Simulation summary

Task: estimate the DFT-r2SCAN result for an O atom (neighbours Ga at 1.83 Å (which has 4 O), Zn at 1.96 Å (4 O), Zn at 2.05 Å (4 O), In at 2.48 Å (6 O); 2.5 Å from the defect) at interstitial H (charge -1; as H on metal; nearest metals In at 1.8 Å, Zn at 1.9 Å, In at 2.3 Å, Ga at 2.5 Å and Zn at 3.4 Å) in amorphous indium gallium zinc oxide with an atomic ratio of In:Ga:Zn = 5:1:3 (remark: such values missed their lab check; a learned potential made the glass; usually not the lowest form at this charge).
Answer: C_Q(¹⁷O) 3.06 MHz and η (EFG) 0.29

Q: What does RPBE//rev-vdW-DF2 give for Al(CH2CHCH2)I* → AlI* + CH2CHCH2* on Al/Ni-terminated NiAl(110) (remark: this method puts whole depositions too far uphill)?
A: The reaction energy for separately adsorbed reactants and products is 0.30 eV.

Q: What does transition-state theory with Eckart tunneling on ωB97M-V//ωB97X-D3(BJ) give for the gas-phase reaction between CrO2Cl2 and H2O yielding the addition product CrO(OH)2Cl2 (remark: not checked against measurements; may be far slower at low pressure)?
A: The log10 of the fraction of collisions leading to reaction at 100 °C (high-pressure limit) is -24.0, the log10 of the fraction of collisions leading to reaction at 200 °C (high-pressure limit) is -20.0, the log10 of the fraction of collisions leading to reaction at 300 °C (high-pressure limit) is -17.3 and the log10 of the fraction of collisions leading to reaction at 400 °C (high-pressure limit) is -15.4.

Q: What does r²SCAN ΔSCF on r²SCAN+rVV10 geometries give for a surface Ni atom (bonded to 4 Si, and to C and Mo of the adsorbate; 0.1 Å above the adsorbate-free surface's top heavy atom) beside intact adsorbed Mo(CO)6 on pristine NiSi(010) in the Pnma setting with b as the smallest lattice parameter (coverage = 0.89/nm2) (remark: its lab check passed, but had no case like this; the thin slab distorts; the surface is metastable, as it has a lower form; at best metastable, as a reacted form is lower; a bond of the surface opens)?
A: The binding energy offset of the nickel 2p3/2 photoemission peak from the substrate's own peak is -0.58 eV, the Ni 2p3/2 BE shift from the substrate line (initial-state part only) is -0.53 eV and the screening component of the substrate-referenced nickel 2p3/2 binding-energy shift is -0.05 eV.

Task: estimate the CCSD(T)//ωB97X-D3(BJ) result for ZrF2(OH)(g) dissociating to ZrF2(g) and OH(g) (remark: not checked against measurements; a ground state's spin is unsure).
Answer: dissociation energy at 0 K 5.82 eV

Q: What does r²SCAN+rVV10 give for the reaction O-SiMe3* + GaMe3 → O-GaMe2* + SiMe4 (inhibitor's displacement; following O-H* + SiMe3(NMe2) → O-SiMe3* + HNMe2; the grafted Si is bonded to one O of the surface) on hydroxylated (101) surface of α-cristobalite SiO2, 4.9 OH nm⁻², all single silanols (1.63 nm² surface cell)?
A: The change in activation energy on including ZPE, with the adsorbed state as the initial state is -0.01 eV, the change in the transition-state energy on including ZPE, versus separated reactants is 0.00 eV, the change in zero-point energy on adsorption, before reaction is 0.01 eV and the zero-point correction to ΔE_rxn, from the separated reactants to the separated products is 0.02 eV.

Task: estimate the HSE06 on r²SCAN geometries result for a Ga atom (bonded to 5 O; 3.61 Å from the defect) at interstitial H (charge -1; as a hydroxyl; nearest metals Ga at 2.2 Å, In at 2.6 Å, In at 2.6 Å, Zn at 2.9 Å and In at 3.4 Å) in amorphous InGaZnO4 (cooled at 270 K/ps) (remark: such values missed their lab check; a learned potential made the glass; it may ionize in a larger cell; metals trap two of the electrons, and in HSE06 such forms are almost never as stable as charge +1).
Answer: ⁷¹Ga quadrupole coupling C_Q (eQV_zz/h) 12.3 MHz

Q: What does scalar-relativistic ωB97M-V give for a free pair of neutral helium and nitrogen atoms (lowest state identified, atoms colliding head-on, vs. initial relative kinetic energy) (remark: not checked against measurements)?
A: The distance of closest approach at 1000 eV is 0.1141 Å and the distance of closest approach at 3000 eV is 0.0505 Å.

Q: What does RPBE//rev-vdW-DF2 give for the reaction CH2CCHC(CH2)O* → CH2CCHCCH2* + O* on Si-terminated PtSi(011) (axes b < a < c)?
A: The transition-state energy relative to the adsorbed reactant is 1.74 eV.

Task: estimate the DFT-r2SCAN result for β-Ga2O3:Ce (C2/m, [Ce] = 9.5×10²⁰ cm⁻³, on 2.5% of Ga sites) (periodic array of neutral dopants, site beside 6 O, at the undoped r2SCAN lattice) (remark: the same calculation in HSE06 missed its lab check; dopant states pin the Fermi level, so the carrier count is an estimate).
Answer: relative change in optical effective mass due to spin-orbit coupling for the undoped host with rigid bands at the same electron density 0.0 %

Q: What does scalar-relativistic CCSD(T) give for an isolated pair of neutral Li and Mg atoms (lowest electronic state found, head-on collision, by centre-of-mass energy) (remark: not checked against measurements)?
A: The distance of closest approach at 1 eV is 2.086 Å, the distance of closest approach at 3 eV is 1.673 Å, the distance of closest approach at 10 eV is 1.154 Å, the distance of closest approach at 30 eV is 0.827 Å, the distance of closest approach at 100 eV is 0.570 Å and the distance of closest approach at 300 eV is 0.3558 Å.

Q: What does r²SCAN+rVV10 + spin-orbit coupling give for Cu on In's site in free-standing monolayer InSe (remark: such values missed their lab check)?
A: The (0/1-) thermodynamic transition level above the valence band edge is 1.31 eV, the (0/1-) thermodynamic transition level below the conduction band edge is 0.74 eV, the (0/-1) transition level referenced to vacuum is -4.93 eV, the (1-/2-) thermodynamic transition level above the valence band edge is 2.27 eV, the (1-/2-) thermodynamic transition level below the conduction band edge is -0.22 eV and the (-1/-2) transition level referenced to vacuum is -3.97 eV.

Q: What does r²SCAN+rVV10 give for the reaction O-H* + WOCl4 → O-WOCl3* + HCl on a-Al2O3 slab with 7.2 surface OH per nm² (1.11 nm² supercell) (remark: this method missed its lab check on barriers; a higher saddle may lie on the way; one patch of a glass that a learned potential made; other bonds change too; the slab has a lower form)?
A: The transition-state energy referenced to the reactants at infinite separation is -1.37 eV.

Task: estimate the DFT-r2SCAN result for a Zn atom (bonded to 4 O; 3.81 Å from the defect) at an O vacancy holding one H (charge -1; as H on metal; the missing O was bonded to 1 In and 2 Zn; nearest metals Zn at 1.9 Å, Zn at 2.3 Å, Zn at 2.9 Å, In at 2.9 Å and Zn at 3.3 Å) in amorphous indium gallium zinc oxide with an atomic ratio of In:Ga:Zn = 1:1:2 (remark: such values missed their lab check; a learned potential made the glass; it may ionize in a larger cell; metals trap two of the electrons, and in HSE06 such forms are almost never as stable as charge +1; includes a lasting rearrangement of the glass; the sign means little, as η is near 1).
Answer: ⁶⁷Zn quadrupolar coupling constant C_Q 19.8 MHz and η (EFG) 0.93

Task: estimate the r²SCAN+rVV10 result for the reaction Hf(MeCp)2Me(OMe) → C14H19HfO* + H* (by C-H scission; Hf(MeCp)2Me(OMe) = methoxo(methyl)bis(methylcyclopentadienyl)hafnium) at a full inhibitor layer of acetylacetone (enol) (bound by Hacac → C5H7O2* + ½ H2; 2.7 per nm²) on clean tungsten (110) surface (1.48 nm² supercell) (remark: not checked against measurements; an unconfirmed saddle).
Answer: transition-state energy referenced to the reactants at infinite separation 1.00 eV, activation energy from the adsorbed state 1.82 eV and shift of the transition-state energy by the inhibitor, inhibited less uninhibited surface, each at its best site 3.94 eV

Task: estimate the DFT-HSE06 result for a complex of the H interstitial and the Fe interstitial in elemental silicon (Si) (charge +1, spin 1, about Cs symmetry, nucleus: Si with 1 H at 1.72 Å, 1 Fe at 2.30 Å and 4 Si at 2.35 to 2.55 Å, 2.3 Å from the atom with the most spin) (remark: the isotropic part lacks core polarization).
Answer: ²⁹Si isotropic hyperfine coupling constant 27.1 MHz and ²⁹Si dipolar hyperfine coupling T (A∥ = a_iso + 2T) -2.63 MHz

Task: estimate the PBE0-D3(BJ) on r²SCAN+rVV10 geometries result for the reaction Si-H + H2 → Si-H + H2 of one molecule with one Si-H bond in SiN:H (amorphous, H content 20 at.%, model Si44N62H26) (for a single site chosen for its low-energy product, bond length 1.47 Å, the Si under attack bound to 1 H and 3 N and the departing H to 1 Si) (remark: not checked against measurements; the glass is a bond-switching model).
Answer: initial-state energy (molecule next to the bond) referenced to the free gas and the bare glass -0.17 eV

Q: What does B2GP-PLYP-D3(BJ)//ωB97X-D3(BJ) give for the gas-phase dissociative ionization e⁻ + Ga(MeCp) → Ga⁺ + MeCp + 2 e⁻ (remark: not checked against measurements)?
A: The thermochemical threshold at 0 K is 9.58 eV.

Task: estimate the DFT-PBEsol result for perovskite PbTiO3 ((001) film at -3% biaxial strain, space group P4mm, pseudocubic axes a ≤ b) (remark: not checked against measurements; functionals give different forms of the perovskite cell).
Answer: polar displacement parallel to a averaged over titanium sites 0.000 Å, b component of the average Ti polar displacement 0.000 Å and average Ti polar off-centering along c 0.358 Å

Task: estimate the DFT-r2SCAN result for an O atom (bonded to 2 In and 2 Zn; 3.03 Å from the defect) at interstitial H (charge -1; as a hydroxyl; nearest metals In at 2.6 Å, In at 2.6 Å, In at 2.8 Å, Zn at 3.1 Å and In at 3.2 Å) in amorphous indium gallium zinc oxide with an atomic ratio of In:Ga:Zn = 2:2:1 (remark: not checked against measurements; a learned potential made the glass; metals trap two of the electrons, and in HSE06 such forms are almost never as stable as charge +1; includes a lasting rearrangement of the glass; without the cell's charged background, about 0.2 eV higher per unit of positive charge; with the core hole its sign may differ).
Answer: initial-state contribution to the O 1s binding energy shift from the average over O atoms in the defect-free film -0.23 eV and O 1s binding energy shift in the initial-state approximation, relative to the same atom without the defect -0.05 eV

Task: estimate the ωB97M(2)//PBE0-D3(BJ) result for the gas-phase reaction Ta(NEtMe)5 + H2S → Ta(NEtMe)4(SH) + HNEtMe (remark: not checked against measurements).
Answer: ΔH_298K for the reaction -35.1 kJ/mol

Task: estimate the transition-state theory on rev-vdW-DF2//r²SCAN+rVV10 result for the reaction [C6H13S]* + Hf(NMe2)4 → NMe2* + [C6H13S]Hf(NMe2)3 (Hf(NMe2)4 = tetrakis(dimethylamido)hafnium) at a full inhibitor layer of hexanethiol (bound by HexSH → C6H13S* + ½ H2; 5.7 per nm²), less one molecule per cell, on clean ruthenium (0001) surface (1.57 nm² supercell, gas pressure 10 Pa) (remark: not checked against measurements; from a constrained structure, not a true saddle; the final products' energy is unknown; with estimated vibrations).
Answer: log10 of the net rate per site in s⁻¹ at 150 °C, ignoring competing reactions -60.7, log10 of the net rate per site in s⁻¹ at 250 °C, ignoring competing reactions -50.4 and log10 of the net rate per site in s⁻¹ at 350 °C, ignoring competing reactions -43.3

Task: estimate the r²SCAN+rVV10//rev-vdW-DF2 result for the reaction SiH* → H* + Si* on Ni(111) (remark: not checked against measurements).
Answer: reaction energy for separately adsorbed reactants and products -0.13 eV

Task: estimate the r²SCAN on r²SCAN+rVV10 geometries result for reacted HF (split into F (on Zn) and H (on O)) on hydroxylated (0001) surface of wurtzite ZnO with 5.6 bridging OH groups per nm² (coverage = 0.92/nm2) (remark: the slab has an unscreened polarization field; other products may be lower).
Answer: ΔE_vac (adsorbate-covered minus adsorbate-free surface) 1.24 eV